Q: What does r²SCAN give for TaCoP (Pnma)?
A: The electrons per atom (filled shells, Ta 5d) is 4.3, the band centre from the Fermi level (filled shells, Ta 5d) is -3.71 eV, the electrons per atom (filled shells, Co 3d) is 7.9, the band centre from the Fermi level (filled shells, Co 3d) is -2.58 eV, the electrons per atom (filled shells, P 3p) is 3.6 and the band centre from the Fermi level (filled shells, P 3p) is -6.15 eV.

Task: estimate the r²SCAN+rVV10 result for La6BiP2Se3 (C2/m).
Answer: colour CIELAB (L*) 58, colour CIELAB (a*) -5, colour CIELAB (b*) -3 and colour CIELAB (C*) 6

Task: estimate the r²SCAN+U result for triclinic RaCoP2O7 (P-1, no. 2).
Answer: calculated band gap 3.84 eV

Task: estimate the r²SCAN result for monoclinic TiNb6In2 (C2/m, no. 12).
Answer: nearest neighbours (Nb–Nb) 2.64 Å, nearest neighbours (Ti–Nb) 2.90 Å and nearest neighbours (Nb–In) 2.92 Å